First-principles data

Task: estimate the DFT (r2SCAN) result for intermetallic W₂CuAl₅ (P4/mmm, no. 123).
Answer: plasma frequency 2.05 eV, rms Fermi velocity ⟨v_F²⟩^(1/2) 5.06 ×10⁵ m/s, bulk resistivity × electron mean free path 60.4 ×10⁻¹⁶ Ω m², minimum plasma frequency 1.79 eV, maximum Drude plasma frequency 2.49 eV and resistivity scaling figure of merit ρλ for the best axis 39.9 ×10⁻¹⁶ Ω m²